Task: estimate the r2SCAN+rVV10 result for LaIr2 (Fd-3m).
Answer: formation energy -0.8 eV atom⁻¹

Q: What does PBEsol give for La₃Po₄Y (Pm3̄m)?
A: The formation energy is -1.2 eV atom⁻¹.

Task: estimate the SevenNet-l3i5 (machine-learned potential) result for C₂HfNTi₂ (I4mm).
Answer: formation energy -1.2 eV atom⁻¹

Task: estimate the SevenNet-l3i5+D3(BJ) (machine-learned potential) result for Sr2ScBiO6 (R-3).
Answer: formation energy -2.5 eV atom⁻¹

Task: estimate the r2SCAN result for intermetallic LaAg₃Al (I4mm).
Answer: formation energy -0.2 eV atom⁻¹

Q: What does r2SCAN give for TlSe-type GaInTe₂ (I4/mcm)?
A: The formation energy is -0.4 eV atom⁻¹.

Q: What does HSE06 give for intermetallic Cr₂Rh₃ (I4/mmm) (remark: doubtful: it includes the strain energy of another functional's geometry)?
A: The formation energy is 0.4 eV atom⁻¹.

Q: What does LDA give for intermetallic K₂In₃ (I4/mmm) (remark: doubtful: it includes the strain energy of another functional's geometry)?
A: The formation energy is -0.2 eV atom⁻¹.

Q: What does HSE06 give for SrCaHgP2 (Cmc21)?
A: The formation energy is -1.0 eV atom⁻¹.

Task: estimate the PET-OMat-S (machine-learned potential) result for intermetallic Cr₅Mn (C2/m).
Answer: formation energy 0.0 eV atom⁻¹

Q: What does AM05 give for intermetallic V₂Mo₂Al₃ (R3̄m) (remark: doubtful: it includes the strain energy of another functional's geometry)?
A: The formation energy is -0.2 eV atom⁻¹.

Task: estimate the r2SCAN+D3(BJ)-ATM result for AlC₂GeNb₄ (P6̄m2).
Answer: formation energy -0.6 eV atom⁻¹